First-principles data

* third intermediate in the aqueous cleavage of the Ge-O bond of Ge(OH)F2-OGe(OH)3 (a cluster model of GeO2) by OH⁻, 3 further explicit waters, etchant at 1 mol/L, associative path; at this point: adduct: ωB97M-V/SMD//B3LYP-D4 Wiberg bond order between the central Ge and the leaving O 0.70, IAO atomic charge at the Ge centre 1.79 e, intrinsic atomic orbital (IAO) charge of the departing oxygen -0.95 e